r2SCAN meta-GGA run on SrY₂F₈ (No. 12), strontium–yttrium anti-site defect pair, charge: 0 finished: antisite pair formation energy (nearby sites) = 1.33 eV
r2SCAN meta-GGA run on Mg₂SnSiN₄ (No. 121), silicon–tin anti-site defect pair, charge: 0 finished: antisite pair formation energy (nearby sites) = 0.80 eV
r2SCAN meta-GGA run on ordered MgSe₀.₂S₀.₈ (No. 139), sulfur–selenium anti-site defect pair, charge: 0 finished: antisite pair formation energy (nearby sites) = -0.08 eV
r2SCAN+rVV10 run on TaPNCl7 (P21/c), Cl and N on each other's sites, charge: 0 finished: antisite pair formation energy (nearby sites) = 3.17 eV
r2SCAN meta-GGA run on Al₄C₂SeS (No. 82), carbon–sulfur anti-site defect pair, charge: 0 finished: antisite pair formation energy (nearby sites) = 1.73 eV
r2SCAN meta-GGA run on Sc5Rh2In4 (Pbam), In and Rh on each other's sites, charge: 0 finished: antisite pair formation energy (nearby sites) = 1.33 eV
r2SCAN meta-GGA run on Cu5Ag2 (C2/m), Ag and Cu on each other's sites, charge: 0 finished: antisite pair formation energy (nearby sites) = 0.07 eV
r2SCAN meta-GGA run on Ti₄CN₃ (No. 13), carbon–nitrogen anti-site defect pair, charge: 0 finished: antisite pair formation energy (nearby sites) = 0.04 eV
r2SCAN meta-GGA run on Ca₂LaZn₄Si₄ (No. 71), silicon–zinc anti-site defect pair, charge: 0 finished: antisite pair formation energy (nearby sites) = 0.02 eV
r2SCAN meta-GGA run on delafossite CuInO₂ (No. 166), copper–indium anti-site defect pair, charge: 0 (remark: ends as another defect, in which an exchanged atom lies far from the site that it was given) finished: antisite pair formation energy (nearby sites) = 2.40 eV
r2SCAN+rVV10 run on α-GeSe (Pnma), Ge and Se on each other's sites, charge: 0 finished: antisite pair formation energy (nearby sites) = 2.48 eV
r2SCAN meta-GGA run on Sr₂InTaO₆ (No. 12), indium–tantalum anti-site defect pair, charge: 0 finished: antisite pair formation energy (nearby sites) = 1.05 eV
r2SCAN meta-GGA run on Sn3(PO4)F3 (R3), F and O on each other's sites, charge: 0 finished: antisite pair formation energy (nearby sites) = 1.41 eV
r2SCAN meta-GGA run on BaPtZnSn2 (P4/nmm), Pt and Zn on each other's sites, charge: 0 finished: antisite pair formation energy (nearby sites) = 0.55 eV
r2SCAN+rVV10 run on Hg₃(BO₃)₂ (No. 167), boron–mercury anti-site defect pair, charge: 0 (remark: ends as another defect, in which an exchanged atom lies far from the site that it was given) finished: antisite pair formation energy (nearby sites) = 3.01 eV
r2SCAN+rVV10 run on sulvanite-type Cu₃VTe₄ (No. 215), copper–vanadium anti-site defect pair, charge: 0 finished: antisite pair formation energy (nearby sites) = 2.24 eV